Simulation summary

1. MgTiRhIn (space group F-43m): LDA lowest zone-center optical phonon frequency (negative if imaginary) 162.5 cm-1, birefringence (ne − no) 0.000
2. TaPd2 (space group Cmcm): PBEsol+DMFT largest paramagnetic-state d-shell local moment at long times 0.014 μ_B, largest instantaneous d-shell moment m_inst 0.815 μ_B, quasiparticle mass enhancement 1.014
3. Pd3B2 (space group R-3c): PET-OMAD-S (machine-learned potential) mean atomic volume 11.6 A^3/atom
4. CdZn2As2 (space group R-3m): rev-vdW-DF2 mean atomic volume 20.6 A^3/atom
5. GdCuO2 (space group P63/mmc): HSE06 (remark: without LO-TO splitting) highest phonon wavenumber at q = 0 (without LO–TO splitting) 722 cm-1
6. La2Ti2GeO9 (space group C2/m): MACE-MPA-0 (machine-learned potential) formation enthalpy -3.15 eV per atom
7. Mg2Bi2S4BrCl (space group Cm): MACE-MPA-0 (machine-learned potential) mean atomic volume 23.9 A^3/atom
8. Sr6Ag3AlSn2 (space group C2), +2% uniaxial strain along [001], other dimensions held: MS1 DOS within ~0.4 eV of EF 0.667 states/eV per atom
9. BiSbSeTe2 (space group P2/m): PET-OMAD-S+D3(BJ) (machine-learned potential) formation enthalpy -0.24 eV per atom
10. CoPt2Ni (space group P4/mmm): r²SCAN mean atomic volume 13.3 A^3/atom
11. FrK4Br5 (space group Immm), +3.6% uniaxial strain along [010]: r²SCAN distance from francium to the furthest atom in its first coordination sphere 3.626 Å, mean transverse normal strain -0.378 %
12. CeFeGe3 (space group I4mm): r2SCAN+rVV10 (remark: doubtful: the average over energy may be far from the value at the Fermi level itself, and can even change the other way) DOS within ~0.2 eV of EF 0.858 states/eV per atom
13. Zn6Se5S (space group P31m): PET-OMat-S (machine-learned potential) isotropic shear modulus μ (Hill approximation) 27.45 GPa, E_VRH 70.97 GPa, maximum zone-centre vibrational frequency of the computational cell 278.7 cm-1, excess enthalpy over a mechanical mixture of P63mc ZnS and P63mc ZnSe 3.372 meV per atom, isotropic Poisson ratio (VRH) 0.293, longitudinal sound velocity vl (polycrystalline) 4.363 km s⁻¹
14. NaMnSb (space group P4/nmm), -0.5% uniaxial strain along [100]: PBEsol total magnetic moment per atom 0.00 μ_B/atom
15. MnNi4Ga3 (space group R-3m): HSE03 total magnetic moment per atom 0.61 μ_B/atom
16. InAl3P2Sb2 (space group R3m): mTASK hole eff. mass (directional harmonic avg.) 0.283 m_0